HSE06-D3(BJ)//r2SCAN+rVV10 run on monoclinic ZrO2(-111) hydroxylated to 4.5 bridging OH/nm², reaction O-H* + HfCp(NMe2)3 → O-Hf(C5H5)(NMe2)2* + HNMe2 (first ligand exchange), periodic cell with a 1.33 nm² cross section (remark: r2SCAN+rVV10 missed its lab check on barriers) finished: barrier height ΔE‡ referenced to the adsorbed reactant state = 0.31 eV, energy of the transition state with respect to the infinitely separated reactants = -1.42 eV, transition-state energy relative to the adsorbed products = 1.18 eV, effective barrier with desorption included (largest climb from any state to a later one along the reaction path) = 0.31 eV
r2SCAN+rVV10 run on amorphous SiO2 with 4.1 × 10¹⁴ OH groups/cm², reaction (O)2ZrCl2* + H2O → (O)2ZrCl(OH)* + HCl (co-reactant's ligand exchange; following O-H* + ZrCl4 → O-ZrCl3* + HCl and then O-H* + O-ZrCl3* → (O)2ZrCl2* + HCl; the grafted Zr is bonded to two O and one OH of the surface), periodic cell with a 1.45 nm² cross section (remark: this method missed its lab check on barriers; one patch of a glass that a learned potential made) finished: barrier height ΔE‡ referenced to the adsorbed reactant state = 0.90 eV, energy of the transition state with respect to the infinitely separated reactants = -0.20 eV, transition-state energy relative to the adsorbed products = 0.00 eV, effective barrier with desorption included (largest climb from any state to a later one along the reaction path) = 1.50 eV
HSE06-D3(BJ)//r2SCAN+rVV10 run on diamond (110) face with all other surface sites capped by H atoms, reaction H(g) + NH2* → NH* + H2(g) (abstraction by a radical) at a surface C atom, neighbouring C site occupied by H, cell area 1.07 nm² (remark: r2SCAN+rVV10 missed its lab check on barriers) finished: forward reaction barrier from the adsorbed state = 0.18 eV, TS energy vs. separated reactants = 0.15 eV, barrier for the back reaction of the adsorbed products = 0.54 eV, overall reaction barrier, maximum energy rise from any state to a subsequent state, including product desorption = 0.18 eV
r2SCAN+rVV10 run on InN(0001) surface with hydrogen adatoms, reaction B(C2H5)3(g) + H* → B(C2H5)2* + C2H6(g) (exchange with a surface group; the molecule's C atom bonds to the surface group's H atom, and the rest of the molecule stays on the surface) at a surface In atom, θ_H = 0.75 ML, cell area 1.30 nm² (remark: not checked against measurements) finished: forward reaction barrier from the adsorbed state = 0.88 eV, TS energy vs. separated reactants = 0.16 eV, barrier for the back reaction of the adsorbed products = 0.62 eV, overall reaction barrier, maximum energy rise from any state to a subsequent state, including product desorption = 0.88 eV